r2SCAN with HSE06 band edges predicts that Mg vacancy in La2MgGeO6 (R-3) (remark: further charges may be stable) has a zero-phonon transition energy for electron capture by the q = +2 defect of 4.93 eV, a lattice reorganization energy λ (e⁻ capture, initial q = +2) of 3.48 eV, a mean phonon energy Eph for capture of an electron by the +2 charge state of 54 meV, a lower bound on the Huang–Rhys factor S for electron capture in charge state +2 of 64.6, a classical NMP barrier (e⁻ capture, initial charge state +2) of 0.15 eV and a luminescence peak if a centre of charge +2 captures an electron radiatively of 1.45 eV. r2SCAN+rVV10 with HSE06 band edges gives zinc on the magnesium site (Zn_{Mg}) in ordered Mg0.5Zn0.5Se (P3m1) (growth conditions giving the lowest defect formation energy) an E_form (EF at midgap) of -0.05 eV. r2SCAN with HSE06 band edges predicts that gallium on the aluminum site (Ga_{Al}) in ordered Ga0.5Al0.5P (R3m) (growth conditions giving the lowest defect formation energy) has an E_form (EF at midgap) of -0.01 eV. r2SCAN with HSE06 band edges gives iron substituting for antimony (Fe_{Sb}) in BaSbO2Cl (Cmcm) a number of unpaired electrons (q = +1) of 4, a number of unpaired electrons (q = 0) of 3 and a number of unpaired electrons (q = -1) of 4. hybrid DFT (HSE06) predicts that hydrogen at an interstitial site (H_{i}) in Ge3F8 (P2_1/c) has a (−/+) defect level above the top of the valence band of 3.35 eV and a (−/+) defect level below the bottom of the conduction band of 2.52 eV. DFT (r2SCAN) predicts that a dilute Ni impurity in YMoC2 (Pnma) (remark: it replaces C; with a chemical potential of 0.0 eV for the replaced atom) has a ΔH_sol (elemental solute reference) of 1.12 eV. r2SCAN+rVV10 predicts that a neutral cadmium vacancy (V_{Cd}) in chalcopyrite cadmium germanium arsenide (I-42d) (Cd-rich growth conditions) has a formation energy without structural relaxation of 2.64 eV and a change in total magnetization of 0.0 μB. r2SCAN with HSE06 band edges predicts that nitrogen substituting for tellurium (N_{Te}) in Zn3TeS2 (Cc) has an acceptor ionization energy (−/0) of 0.07 eV and a (−/0) defect level below the bottom of the conduction band of 2.50 eV.